DFT results

hybrid DFT (HSE06) run on SrPdP (I41md), -1.5% uniaxial strain along [100] (remark: without LO-TO splitting) finished: ω_max(Γ) = 301 cm-1
SevenNet-0+D3(BJ) (machine-learned potential) run on CB4Cl6O (R3m) (remark: without LO-TO splitting) finished: ω_max(Γ) = 2220 cm-1
MACE-MPA-0 (machine-learned potential) run on AuHg2GaTe4 (I-42m) (remark: without LO-TO splitting) finished: ω_max(Γ) = 159 cm-1
PET-OMat-S (machine-learned potential) run on Hf3P4 (I-43d) (remark: without LO-TO splitting) finished: ω_max(Γ) = 320 cm-1
PET-OMat-S (machine-learned potential) run on Rb2AuI (P4/mmm) (remark: without LO-TO splitting) finished: ω_max(Γ) = 86 cm-1
DFT-PBEsol run on Ag2HgSnS4 (I-42m), -0.5% uniaxial strain along [001] (remark: without LO-TO splitting) finished: ω_max(Γ) = 326 cm-1
BEEF-vdW run on PbCdSn2Se4 (P2/m), +0.8% biaxial strain in the (001) plane (remark: without LO-TO splitting) finished: ω_max(Γ) = 144 cm-1
HISS+SOC run on Au2ZnCl4 (I-42m) (remark: without LO-TO splitting) finished: ω_max(Γ) = 286 cm-1